compound & case & method & remark & shortest bond length Al-O [Å] & longest bond length Al-O [Å] & bond length Al-O (to the adsorbate) [Å] \\
\hline
amorphous Al2O3 with 7.2 OH per nm² & surface Al atom (bonded to 5 O, and to O of the adsorbate; 1.9 Å below the adsorbate-free surface's top heavy atom) beside intact adsorbed MeSO3H, coverage 0.90 per nm² & r2SCAN+rVV10 & one small patch, and a learned potential made the glass; the surface is metastable, as it has a lower form; at best metastable, as a reacted form is lower & 1.82 & 2.14 & 1.93 \\